Simulation summary

1. rutile germanium dioxide [P42/mnm], Sr_{Ge} defect: DFT-HSE06 r_min(Sr–O), charge state q = 0 2.17 Å, off-center distance of the Sr dopant, charge state 0 0.44 Å, r_min(Sr–O), charge state q = -1 2.16 Å, off-center distance of the Sr dopant, charge state -1 0.41 Å, r_min(Sr–O), charge state q = -2 2.17 Å, off-center distance of the Sr dopant, charge state -2 0.27 Å